crystal, system, theory, remark, average bond length for the stretching mode [Å], Cartesian force constant of the bonded pair projected onto the bond axis [eV/Å²]
Si(001)-(2×1) surface terminated with hydrogen except at the reaction site, "band of the symmetric C-H stretch of CH3 bonded to Ge (one mode per cell) at the reacting site after the step SiH3CH3(g) → SiH3* + CH3* (at neighbouring atoms of two dimers in one row (bare Ge and bare Ge)), 2.4 nm² cell", r2SCAN+rVV10, the product may have lower forms, 1.091, 31.0
amorphous SiO2 with 4.1 OH per nm², "band of the C-H stretch of CH2 bonded to C and N (the higher in wavenumber of 2 such; one mode per cell) at the reacting site after the step O-H* + Hf(NEtMe)4 → O-Hf(NEtMe)3* + HNEtMe, 1.5 nm² cell", r2SCAN+rVV10, "one small patch, and a learned potential made the glass; the product may have lower forms", 1.100, 27.7